Computed values

Task: estimate the GGA-PBE result for ZrAuIn (F-43m).
Answer: heat of formation -0.49 eV atom⁻¹